Computed values

| compound | symmetry | system | method | mean atomic volume [Å^3/atom] |
|---|---|---|---|---|
| Ga6NP4As | #156 | - | r2SCAN | 19 |
| NS | #14 | at 6 gigapascals | r²SCAN+D3(BJ) | 14 |
| BiScS3 | #11 | - | PBEsol | 25 |
| ordered AlAs0.8Sb0.2 | #119 | uniaxially strained by -1% along [001] | r2SCAN | 24 |